crystal  space group  case  theory  remark  result
tetragonal BaTiO3  P4mm  Ni on Ti's site  HSE06 hybrid DFT  the perfect host is probably unstable at 0 K; this charge state isn't settled  nearest-neighbour distance d_NN of Ni (neighbour: O), charge +2 1.81 Å; nickel displacement from the lattice site in the +2 charge state 0.45 Å
rhombohedral YOF  -  nickel replacing yttrium  r2SCAN meta-GGA  -  nearest-neighbour distance d_NN of Ni (neighbour: O), charge -2 1.95 Å; nickel displacement from the lattice site in the -2 charge state 1.11 Å; nearest-neighbour distance d_NN of Ni (neighbour: O), charge -3 1.87 Å; nickel displacement from the lattice site in the -3 charge state 1.28 Å